Computed values

LAK on r²SCAN geometries predicts that Ia-3 In2O3 with 9.5×10²⁰ La atoms/cm³ occupying 3.12% of the In positions (dopants: neutral and periodic, site neighbors: 6 O, lattice: undoped r2SCAN, site symmetry: 2, SOC: off) (remark: not checked against measurements; another form is close in energy, and other methods may prefer it) has a ratio of doped to pristine conduction band velocity where EF would lie with one electron per dopant, corrected for the array's zone folding of 0.98, a spectral weight of the unfolded conduction band at the hypothetical EF for n = N_dopant of 96 %, a La-derived fraction of the conduction band (CB) at the nominal Fermi level for one electron per impurity of 0.4 % and a projected weight of the undoped conduction band on the atom to be replaced, at the level one electron per dopant would reach of 1.7 %.

r²SCAN + Boltzmann transport with a constant mean free path predicts that W2As3 [C2/m] (relaxed using the r2SCAN functional, b the shortest axis and a the longest) (remark: this method missed its lab check; a component's sign depends on the scattering that is assumed; the bands' parts of the mean Hall coefficient nearly cancel, so unequal scattering could change even its sign) has a direction-averaged ordinary low-field Hall coefficient RH at 295 K (negative for electrons) of -1.44 ×10⁻¹⁰ m³/C.

G0W0@r²SCAN + r²SCAN+rVV10 relaxation energies gives substitutional Sb on the Al site in ordered In0.75Al0.25As [P-43m] (alloy with an ordered atomic arrangement) (remark: spin-orbit coupling matters here, and is left out; not converged with the cell's size; not checked against measurements) a (2+/1+) charge transition level above the VBM of 0.72 eV and a (1+/0) charge transition level above the VBM of 1.02 eV.

DD-r²SCAN gives a vacancy on the Ga sublattice in β-Ga2O3 (Ga site with 4 O ligands, mean bond length 1.84 Å, net spin moment 2 μB when the charge is +1 and 1 μB when it is 0) (remark: the same atoms are lower as another defect; one charge is never the lowest (negative U)) a (1+/0) charge transition level above the VBM of 2.55 eV and a (1+/0) charge transition level below the CBM of 3.00 eV.

r²SCAN+rVV10//rev-vdW-DF2 predicts that the reaction Al(C2H5)(Cp)* → Al(Cp)* + C2H5* on Al/Sc-terminated Al3Sc(111) (remark: the same calculation in rev-vdW-DF2 missed its lab check) has a forward activation barrier from the adsorbed reactant of 0.56 eV.

DFT-r2SCAN predicts that O_i in a-InGaZnO4 (quench rate 270 K/ps) (in the -1 charge state, where oxygen bonds to zinc at 2.01 Å and to indium atoms at 2.12 and 2.31 Å) (remark: a learned potential made the glass; a lower form of another sort isn't counted) has a q_Bader of that O of -0.92 e.

r²SCAN+rVV10 on rescaled rev-vdW-DF2 geometries predicts that Zn substituting for one Ti atom at a depth of 1.0 Å in Si-terminated C54 TiSi2(111) (lattice parameters a < b < c) (remark: the same calculation in rev-vdW-DF2 missed its lab check on pure metals; the clean surface is partly reconstructed) has a Zn_Ti defect formation energy with chemical potentials from solid Zn and solid Ti of 2.32 eV and a seg. energy (ref. like site at depth 4.7 Å, negative favors this site) of -1.30 eV.

r²SCAN+rVV10 gives the short-circuited Pd(111)/Pca2_1-ZrO2(001)/Pd(111) heterostructure (monodomain ferroelectric 8 cation layers thick, fcc Pd strained to be commensurate with it, sharp interfaces, zero of polarization at cubic fluorite) (remark: this method missed its lab check; the electrode is strained by up to 5.9%; includes any change in the interface's bonding) a ΔΦB for electrons (P away from electrode − P toward electrode) of -0.34 eV, a Φn(P away from electrode) − Φn(P toward electrode), scaled to a thick film of -0.30 eV and an effective screening length of -0.024 Å.

scalar-relativistic ωB97M-V predicts that a single gas-phase pair of neutral Cl and I atoms (collision: head-on, energy: CM frame, electronic state: lowest found) (remark: not checked against measurements) has an internuclear separation at closest approach for E = 1000 eV of 0.592 Å and an internuclear separation at closest approach for E = 3000 eV of 0.398 Å.

HSE06 + Boltzmann transport with a constant mean free path predicts that pyrite-type NiAs2 (DFT-r2SCAN optimised crystal structure) (remark: the same calculation in r2SCAN missed its lab check) has an apparent carrier density 1/(e·abs(⟨RH⟩)) at 295 K of 0.279 ×10²² cm⁻³ and a μH/λ at 295 K (mean free path λ in nm) of 5.71 cm²/(V s).

RPBE + Boltzmann transport with electron-phonon scattering gives B2 HfRu [Pm-3m] (remark: the same calculation in r2SCAN missed its lab check) a resistivity due to electron-phonon scattering at 295 K of 6.21 uOhm cm and an EMFP at 295 K (ρλ product / phonon-limited resistivity) of 39.2 nm.

DFT-r2SCAN predicts that lanthanum-doped Hf0.5Zr0.5O2 in the polar Pca2_1 phase, La on 12.5% of cation sites with compensating V_O on 3.12% of O sites ((001) thin film under 0% biaxial strain, one quasirandom Hf14Zr14La4O62 supercell) (remark: not checked against measurements) has a tr(ε^S)/3 (static, relative) of 27.4, a low-frequency dielectric constant along the growth direction at constant strain of 31.5, an average high-frequency dielectric constant ε∞ of 4.77, a κ along the long axis a (static, fixed strain) of 24.2, a constant-strain static dielectric constant, b-axis component of 26.6 and a static dielectric constant along the polar c axis at fixed strain of 31.5.